First-principles data

Within r²SCAN+rVV10, a surface Al atom (bonded to 6 Ru and Al, and to F of the adsorbate; 0.2 Å above the adsorbate-free surface's top heavy atom; one of 2 alike) beside intact adsorbed MoF6 on bare RuAl(110) (coverage 1.00 per nm²) (remark: partly dissociated, with a bond stretched by over 18%; at best metastable, as a reacted form is lower) is found to have a shortest bond length Al-Ru of 2.52 Å, a longest bond length Al-Ru of 2.70 Å, a bond length Al-Al of 2.96 Å and a bond length Al-F (to the adsorbate) of 1.81 Å.
The reaction N-H* + ZrCl4 → N-ZrCl3* + HCl (first ligand exchange) on α-cristobalite SiO2(101) surface with 4.9 NH2/nm² (1.63 nm² cell) was studied in HSE06-D3(BJ)//r²SCAN+rVV10 (remark: r2SCAN+rVV10 missed its lab check on barriers; the surface is metastable, as it has a lower form), where its activation barrier (from the adsorbed state) equals 1.15 eV, its transition-state energy (relative to the separated reactants) equals -0.64 eV, its reverse barrier (from the adsorbed products) equals 0.08 eV and its overall barrier (largest rise from any state to a later one, desorption included) equals 1.39 eV.
Within LAK on r²SCAN geometries, a Ga atom (neighbours O at 1.82, 1.84, 1.85 and 1.89 Å; nearest metal Ga at 3.10 Å; 4.08 Å from the defect) at interstitial H (charge 0; as H on metal; nearest metals Zn at 1.7 Å, Zn at 1.9 Å, Ga at 3.1 Å, Zn at 3.4 Å and Ga at 3.6 Å) in amorphous gallium-zinc oxide (1:1 Ga:Zn) (remark: a learned potential made the glass; the structure isn't a minimum in HSE06; this form is never the stable one in HSE06) is found to have a net s spin on the atom (in its PAW sphere) of -0.001 electrons, a net p spin on the atom (in its PAW sphere) of 0.000 electrons and a net d spin on the atom (in its PAW sphere) of 0.001 electrons.
interstitial H near the interface of SiO2 on Si(110) (7.5 Å into the Si from interface 2, bonded to 2 Si at charge +1, bonded to 1 Si at charge -1) was studied in HSE06 hybrid DFT (remark: one site in one model; this method missed its lab check), where its isotropic Si-29 hyperfine coupling of the atom with the most spin (charge state 0) equals -118.1 MHz.
Within harmonic transition-state theory on optB88-vdW//rev-vdW-DF2, RuF3(ads) → RuF2(ads) + F(ads) on the Ru(0001) surface (remark: the same calculation in rev-vdW-DF2 missed its lab check on barriers) is found to have a log10 of the forward rate constant in s⁻¹ (200 °C) of 8.9, a log10 of the forward rate constant in s⁻¹ (300 °C) of 9.7, a log10 of the forward rate constant in s⁻¹ (400 °C) of 10.3 and a log10 of the backward rate constant in s⁻¹ (300 °C, per site at unit coverages) of 9.0.
the reaction MoF* → Mo* + F* on Si-terminated Mo5Si3(110) was studied in RPBE//rev-vdW-DF2, where its activation barrier from the adsorbed reactant equals 1.64 eV.
CH3NCH* → CH3N* + CH* on N/Ti-terminated TiN(100) was studied in harmonic transition-state theory on r²SCAN+rVV10//rev-vdW-DF2 (remark: the same calculation in rev-vdW-DF2 missed its lab check on barriers), where its log10 of the forward rate constant in s⁻¹ (200 °C) equals -4.5, its log10 of the forward rate constant in s⁻¹ (300 °C) equals -1.5, its log10 of the forward rate constant in s⁻¹ (400 °C) equals 0.7 and its log10 of the backward rate constant in s⁻¹ (300 °C, per site at unit coverages) equals 6.5.
An O atom (bonded to 3 In; 3.13 Å from the defect) at interstitial H (charge -1; as a hydroxyl; nearest metals In at 2.9 Å, In at 2.9 Å, In at 2.9 Å, In at 3.0 Å and In at 3.0 Å) in In2O3 in the amorphous phase was studied in r2SCAN meta-GGA (remark: such values missed their lab check; a learned potential made the glass; it may ionize in a larger cell; metals trap two of the electrons, and in HSE06 such forms are almost never as stable as charge +1; includes a lasting rearrangement of the glass), where its quadrupole coupling C_Q of ¹⁷O equals 5.46 MHz and its field-gradient asymmetry η equals 0.72.
adsorbed HI on an unsupported MoS2 monolayer (coverage 0.72 per nm², intact) was studied in ωB97M-V//r²SCAN+rVV10 (remark: not checked against measurements), where its adsorption energy (negative if bound) equals -0.23 eV.
the reaction Ti(CH3)Cl3* + AlH2* → Ti(CH3)Cl2* + AlH2Cl* on Al-terminated γ-TiAl(110) was studied in rev-vdW-DF2, where its Ti-Cl distance in the transition state (breaking bond) equals 3.50 Å, its Cl-Al distance in the transition state (forming bond) equals 2.31 Å, its magnitude of the transition state's imaginary frequency (rigid slab) equals 65 cm-1, its net Bader charge on the adsorbate in the transition state equals -2.11 e and its zero-point correction to the forward barrier equals -0.01 eV.
Within harmonic transition-state theory on optB88-vdW//rev-vdW-DF2, SiCl3F_ads → SiCl2F_ads + Cl_ads on silicon-terminated TaSi2(10-12) (remark: the same calculation in rev-vdW-DF2 missed its lab check on barriers) is found to have a log10 of the forward rate constant in s⁻¹ (200 °C) of 5.7, a log10 of the forward rate constant in s⁻¹ (300 °C) of 6.8, a log10 of the forward rate constant in s⁻¹ (400 °C) of 7.6, a log10 of the backward rate constant in s⁻¹ (300 °C, per site at unit coverages) of -0.5 and a log10 of the reaction probability per collision from the gas (300 °C) of -5.2.
gas-phase bond cleavage in IrOBr2⁻ yielding IrOBr + Br⁻ was studied in ωB97M-V//ωB97X-D3(BJ) (remark: not checked against measurements), where its dissociation energy at 0 K equals 2.23 eV.